Calculations on Rh2S3 (#60) with Boltzmann equation in r²SCAN yield an average lattice thermal conductivity at 300 K (r2SCAN) of 21.3 W m⁻¹ K⁻¹. With PBEsol, we obtain for Cr4AlB4 (#71) an average linear CTE at 300 K from full quasi-harmonic PBEsol calculations of 6.3 ppm/°C and a PBEsol percentage of the other modes' thermal expansion cancelled at 300 K by phonons that stiffen on expansion of 0.0 %. With HSE06, changed by as much as spin-orbit coupling changes PBE's, we obtain for PbTeI6 (R3) (gap: HSE06, wavelength: 589, thickness: 500) a calculated band-gap energy (incl. SOC) of 1.73 eV. With HSE06+D3, we obtain for HfS3 (#11) a magnetic moment of 0.0 μB per atom. With r2SCAN, we obtain for Rh2Pd2Be3Al (P4/mmm) a density of 8.44 g/cm^3, a ΔE vs. competing phases of 79 meV/atom, a cohesive energy per atom of 4.97 eV per atom and a density of states at the Fermi level of 0.25 per eV per atom. With HSE06 with spin-orbit coupling, we obtain for ScHBrF (#36) a HSE06 spin splitting at the conduction band minimum of 0.000 meV, a HSE06+SOC band gap of 4.35 eV, a HSE06 spin-splitting energy ΔE at the VBM of 2 meV, a HSE06 Rashba coefficient αR at the CBM of 0.01 eV Å, a difference between the minimum direct gap and the fundamental gap (HSE06+SOC) of 0.04 eV and a valley splitting at the valence band maximum (HSE06) of 0.000 meV. Calculations on KTlTe2 (#187) with r²SCAN+rVV10 yield a density of 5.08 g/cm^3, a ΔE vs. competing phases of 78 meV/atom and a cohesive energy per atom of 2.66 eV per atom. With r2SCAN, we obtain for LaAcGa2O6 (#44) a density of 8.27 g/cm^3 and a cohesive energy per atom of 5.98 eV per atom. With HSE06, we obtain for Hg6(PF6)Te4F3 (#156) a calculated direct gap Eg^dir of 3.07 eV. With a learned potential, quasi-harmonic to first order, on a structure that the potential relaxed and DFT didn't, we obtain for Sc3SnB (#221) a thermal expansion coefficient along the c axis at 300 K from a machine-learned potential of 9.3 ppm/°C. Calculations on CdInBr3 (#62) with an independent-particle absorption spectrum (r²SCAN+rVV10, shifted to HSE06's gap) yield a high-frequency dielectric constant ε∞ in the independent-particle approximation of 4.96, an IPA birefringence Δn(0) in the static limit of 0.007, an independent-particle refractive index in the long-wavelength limit of 2.23, a reciprocal dispersive power of 11.8, a polarization anisotropy of the absorption onset of 0.48 eV and a calculated absorption onset relative to the band gap of 0.45 eV. Calculations on InTa(PO4)2 (#15) with r2SCAN yield a density of 3.97 g/cm^3 and a cohesive energy per atom of 5.76 eV per atom. Calculations on Ni2In-type SrH2 with r²SCAN's bands with HSE06's correction to the gap (with spin-orbit coupling) yield a calculated band-gap energy (incl. SOC) of 2.17 eV. Calculations on LiGa2Al2 (#139) (wavelength: 250, thickness: 10) with PBEsol yield a lowest plasma energy Ep over electric-field directions of 3.31 eV, an intermediate principal plasma energy normalized to the largest of 1, a 250 nm reflectivity of 78 %, a localised surface plasmon Q factor (−ε1/ε2) for 250 nm light of 2.28, a L* colour parameter of 85 and a CIE a* of -4. With r2SCAN, we obtain for Sc2Rh6C (Fm-3m) a solar absorptance of a flat surface of 41 %, a localised surface plasmon Q factor (−ε1/ε2) for 633 nm light of 0.00, a 633 nm reflectivity of 50 %, a visible light transmittance of a film 10 nm thick of 19 %, a polarization contrast in reflectance at 633 nm of 0 points and a ⟨ε2^inter⟩ (λ = 800–2500 nm) of 34.8. Calculations on NaSrNi2N2 (#123) with r2SCAN yield a density of 4.37 g/cm^3, a ΔE vs. competing phases of 48 meV/atom, a cohesive energy per atom of 3.97 eV per atom and a density of states at the Fermi level of 0.35 per eV per atom.